We ran DFT-PBEsol on MoAu2 in C2/c, monoclinic and found that its mean distance from the Au site to its 12 nearest neighbours is 2.846 Å.